[r2SCAN] quartz (SiO₂) [P3₂21], N_O–B_Si center, energetically preferred configuration in each charge state (remark: the spin is unsure; not checked against measurements): transition level above valence band (0/-1) = 2.55 eV, pressure coefficient of the transition level's height above the valence band (0/-1) = -18 meV/GPa, pressure coefficient of the transition level's depth below the conduction band (0/-1) = 111 meV/GPa
[DD-PBE0 on HSE06 geometries] cubic Y2O3 [Ia-3], Sn on Y's site, charge 0, spin 1/2, on the Y site with 6 O at a mean 2.28 Å, about S6 symmetry, nucleus: Sn with 6 O at 2.27 to 2.28 Å, part of the defect and with the most spin (remark: this charge is never the stable one; the isotropic part lacks core polarization): isotropic ¹¹⁹Sn hyperfine coupling a = -23651 MHz, axial ¹¹⁹Sn hyperfine coupling b (A∥ = a + 2b) = -7.97 MHz
[r2SCAN on HSE06 geometries] 4H-SiC [P6₃mc], Pd_Si, 4H polytype, charge +1, spin 1/2, on the hexagonal site of Si, about C3v symmetry, nucleus: Si with 4 C at 1.87 to 1.88 Å, 5.01 Å from the atom with the most spin, mean of 3 alike (remark: the isotropic part lacks core polarization): isotropic ²⁹Si hyperfine coupling a = -13.1 MHz, axial ²⁹Si hyperfine coupling b (A∥ = a + 2b) = -1.36 MHz
[r2SCAN] Ta at the coincidence interface of Ir(111) with Ta-terminated WC-type TaN(0001), one solute atom per 1.02 nm², matched at 16:13 surface cells, rotated by 13.9°, TaN strained by 2.7% and 2.7% (remark: not checked against measurements; an idealized interface, with no sites tried inside the TaN): segregation energy from a substitutional site in bulk Ir (negative if bound) (most stable site) = 0.13 eV
[r2SCAN+rVV10 with HSE06 band edges] AlSb [F-43m], Ir on Al's site (remark: spin-orbit coupling matters here, and is left out; less sure for a partly filled d or f shell; a charge may not be stable): transition level above valence band (+2/+1) = 0.17 eV, transition level below conduction band (+2/+1) = 1.58 eV
[RPBE on r2SCAN geometries] niobium silicide (NbSi₂) [P6₂22], vacancy-mediated migration of Na, on the Si sublattice, in a pair with one Si vacancy (remark: not checked against measurements; activation energies built on it missed their lab check): migration barrier (along [001]) = 1.40 eV, upper bound on the migration barrier (in all three dimensions) = 1.55 eV, top of the highest hop in which the guest moves (above the lowest guest-vacancy pair) = 0.08 eV
[rev-vdW-DF2] hydroxylated monoclinic HfO₂(1̄11) slab carrying 2.3 bridging and 2.3 terminal OH groups per square nanometer, band of the C-C stretch of CH3 bonded to C (mixed with the C-C stretch of CH2 bonded to C and Si; one mode per cell) at the reacting site after the step O-H* + Si(nPr)Cl3 → O-Si(nPr)Cl2* + HCl, 1.3 nm² supercell (remark: not checked against measurements; the product may have lower forms): infrared intensity (per cell, field normal to the surface) = 0.0 km/mol
[HISS] α-Al2O3 [R-3c], As on O's site, net spin 0 μB at charge +1 and 1 μB at charge 0 (remark: a lower electronic state was found; one vibration describes it poorly; such values missed their lab check): Huang Rhys factor (charge +1, from the geometry of charge 0) = 48, effective phonon energy (charge +1, along the +1/0 configuration coordinate) = 32 meV, Huang Rhys factor (charge 0, from the geometry of charge +1) = 91, effective phonon energy (charge 0, along the +1/0 configuration coordinate) = 27 meV, emission width at 0 K (electron capture at charge +1) = 0.68 eV, emission width at 0 K (hole capture at charge 0) = 0.50 eV
[TASK] an O vacancy near the interface of amorphous La2O3 on amorphous HfO2, 2.3 Å into the amorphous La2O3 from interface 1, at a site bonded to 4 La (remark: one site in one model; a metastable level in HSE06; includes a wider rearrangement of the stack; the same calculation in HSE06 missed its lab check): transition level above valence band of amorphous La2O3 (+1/0) = 3.36 eV
[LC-ωPBE-D3(BJ)/SMD//B3LYP-D4] the aqueous cleavage of the Si-Si bond of SiH2(SiH3)-SiH3 (a cluster model of silicon) by OH⁻, 2 further explicit waters, etchant at 1 mol/L, associative path (remark: this method missed its lab check): Gibbs energy barrier at 25 °C (largest rise from the reactants or any minimum reached first) = 54.4 kJ/mol, log10 of the Eyring rate per bond in s⁻¹ (25 °C, 1 mol/L of etchant) = 3.3
[r2SCAN+rVV10 with HSE06 band edges] rhombohedral Sb₂Te₃ [R3̄m], Ptᵢ, chemical potentials referenced to the elemental phases (remark: an unsure finite-size correction; a lower state may be missing; not checked against measurements): formation energy with Fermi level in mid gap = 0.58 eV, most stable charge with Fermi level in mid gap = 0.00 e
[DD-r2SCAN] wurtzite BeO [P63mc], Li on Be's site, net spin 2 μB at charge +1 and 1 μB at charge 0: transition level above valence band (+1/0) = 1.23 eV, transition level below conduction band (+1/0) = 10.49 eV
[LDA on rescaled PBEsol geometries] titanium nitride (TiN) [Fm3̄m], (553) slab, unreconstructed step, vicinal (111) with Ti-terminated terraces, second-lowest-energy edge in PBEsol at midway chemical potentials, least-coordinated atom Ti (2 neighbours), 0.33 N atoms per period missing compared with bulk and terraces (remark: not checked against measurements): surface energy (chemical potentials midway between the pure elements' limits) = 4.60 J/m²
[PBEsol on HSE06 geometries] wurtzite GaN [P6₃mc], Mn_Ga–Li_Ga center, charge -2, spin 2, about Cs symmetry, nucleus: Mn with 4 N at 1.85 to 2.04 Å, part of the defect and with the most spin (remark: transition-metal guests' couplings missed their lab check; the orbital term is left out, and may be large): isotropic ⁵⁵Mn hyperfine coupling a = -87.0 MHz, axial ⁵⁵Mn hyperfine coupling b (A∥ = a + 2b) = -19.6 MHz
[r2SCAN+rVV10//rev-vdW-DF2] splitting of surface-bound HCOOH into surface-bound HCOO and H on the rhodium (211) surface already carrying 1.7 ethylcyclopentadienyl ligands per square nanometer, 1.78 nm² surface supercell (remark: the same calculation in rev-vdW-DF2 missed its lab check on clean surfaces' barriers; the slab's lower magnetic state isn't used): activation barrier from the adsorbed reactant = 0.25 eV, reverse activation barrier from the separately adsorbed products = 1.28 eV
[r2SCAN-D4/SMD//B3LYP-D4 with no outer waters and a literature proton hydration energy] aqueous ionization of [Sr(NO₃)(H₂O)₈]⁺ to [Sr(NO₃)(OH)(H₂O)₆] and H⁺ accompanied by H₂O loss, ligand, in any protonation state: nitrate (remark: the same calculation in ωB97M-V/SMD missed its lab check; the method's mean absolute error on like measurements is 4.0 log units): pKa at 25 °C = 17.4